Computed values

| Crystal | Space group | Method | Result |
|---|---|---|---|
| Cs5As2Br2 | Cmce | r2SCAN+rVV10 shifted to the HSE06 gap | refractive index at long wavelengths 2.16; electronic permittivity 4.67; refractive index at 589 nm 2.20; birefringence at long wavelengths 0.263; birefringence at 589 nm 0.020; onset of direct absorption at 1 per μm 1.26 eV |
| monoclinic WTeBr9 | P21/m, No. 11 | r2SCAN+U+rVV10 | formation energy -0.43 eV/atom |
| tetragonal ZrTi4Mn5 | P4/mmm, No. 123 | r²SCAN | unscreened plasma energy of free electrons 4.13 eV; least unscreened plasma energy over polarisations 1.54 eV; lowest plasmon 9.58 eV; sunlight absorbed by an opaque piece 42 %; daylight through a 10 nm film 31 %; width of hyperbolic range 0.00 eV |
| triclinic C12H18Cl4N2OZn | P-1, No. 2 | r2SCAN+rVV10 | mean Bader basin volume (N) 13.2 Å³; mean Bader basin volume (H) 4.7 Å³; mean Bader basin volume (Zn) 12.3 Å³; mean Bader basin volume (C) 11.2 Å³; mean Bader basin volume (O) 19.1 Å³; mean Bader basin volume (Cl) 32.4 Å³ |
| hexagonal CaNi4Zn | P-6m2, No. 187 | r²SCAN | log moment slope with log volume 2.63; hydrostatic bulk modulus 124 GPa |
| ZrRhPdGa | I-4m2 | r²SCAN | quadrupole coupling size (Ga) 6.68 MHz; highest NQR line (Ga) 3.34 MHz |
| rhombohedral Mg4Pd2AgAu | R-3m, No. 166 | r²SCAN | states at the Fermi level per eV per atom of its element (Pd 4d) 0.16; states at the Fermi level per eV per atom of its element (Ag 4d) 0.034; states at the Fermi level per eV per atom of its element (Au 5d) 0.057 |
| trigonal Mg3AgZn8 | P3m1, No. 156 | r²SCAN | permittivity at 633 nm (ε1) -25; permittivity at 633 nm (ε2) 42 |